tetragonal SrTiO3(001) (TiO2 termination), clean at the outset, carrying 9.9 adsorbed HCl per nm², 1.21 nm² supercell
functional: r²SCAN+rVV10
remark: a rebuilt layer, which a real surface needn't reach; from a provisional projection
mean ICOHP of the intact back bonds to O before the modification (lifted surface Sr bonded to 5 Cl of the added atoms): -0.63 eV
mean ICOHP of the intact back bonds to O after the modification (lifted surface Sr bonded to 5 Cl of the added atoms): -0.35 eV

1.6 S-for-O substitutions per nm² on initially bare anatase TiO2(001), 1.28 nm² supercell
functional: r²SCAN+rVV10
remark: from a provisional projection; the starting surface has a lower form
mean ICOHP of the intact back bonds to O before the modification (surface Ti bonded to 1 S of the added atoms): -4.46 eV
mean ICOHP of the intact back bonds to O after the modification (surface Ti bonded to 1 S of the added atoms): -4.60 eV

initially clean amorphous InGaZnO4 after adsorption of 7.7 HBr/nm², 1.16 nm² supercell
functional: r²SCAN+rVV10
remark: a rebuilt layer, which a real surface needn't reach; from a provisional projection; one patch of a glass that a learned potential made
mean ICOHP of the intact back bonds to O before the modification (surface In bonded to 1 Br of the added atoms): -4.60 eV
mean ICOHP of the intact back bonds to O after the modification (surface In bonded to 1 Br of the added atoms): -4.67 eV

initially bare monoclinic WO3(001), after replacing 3.7 O per nm² by 2 Br each, 1.08 nm² cell
functional: r²SCAN+rVV10
remark: from a provisional projection
mean ICOHP of the intact back bonds to O before the modification (surface W bonded to 1 Br of the added atoms): -6.62 eV
mean ICOHP of the intact back bonds to O after the modification (surface W bonded to 1 Br of the added atoms): -6.85 eV

hydroxylated SnO2(rutile)(110), 4.7 nm⁻² terminal / 4.7 nm⁻² bridging OH, with 4.7 nm⁻² OH → Br, 1.29 nm² supercell
functional: r²SCAN+rVV10
remark: from a provisional projection; sensitive to the slab's thickness
mean ICOHP of the intact back bonds to O before the modification (surface Sn bonded to 1 Br of the added atoms): -4.54 eV
mean ICOHP of the intact back bonds to O after the modification (surface Sn bonded to 1 Br of the added atoms): -4.45 eV

hexagonal La2O3(0001), clean at the outset, after O→F exchange of 3.3 O per nm² with 2 F per O removed, 1.20 nm² supercell
functional: r²SCAN+rVV10
remark: a rebuilt layer, which a real surface needn't reach; from a provisional projection
mean ICOHP of the intact back bonds to O before the modification (surface La bonded to 3 F of the added atoms): -2.75 eV
mean ICOHP of the intact back bonds to O after the modification (surface La bonded to 3 F of the added atoms): -4.33 eV

rearranged form of bare monoclinic ZrO2(001), after replacing 11.2 O per nm² by S, 1.07 nm² supercell
functional: r²SCAN+rVV10
remark: a rebuilt layer, which a real surface needn't reach; from a provisional projection
mean ICOHP of the intact back bonds to O before the modification (surface Zr bonded to 1 S of the added atoms): -4.07 eV
mean ICOHP of the intact back bonds to O after the modification (surface Zr bonded to 1 S of the added atoms): -4.18 eV

initially bare rutile GeO2(110), after adsorbing 1.9 HBr per nm², 1.07 nm² cell
functional: r²SCAN+rVV10
remark: from a provisional projection; sensitive to the slab's thickness
mean ICOHP of the intact back bonds to O before the modification (surface Ge bonded to 1 Br of the added atoms): -6.25 eV
mean ICOHP of the intact back bonds to O after the modification (surface Ge bonded to 1 Br of the added atoms): -5.29 eV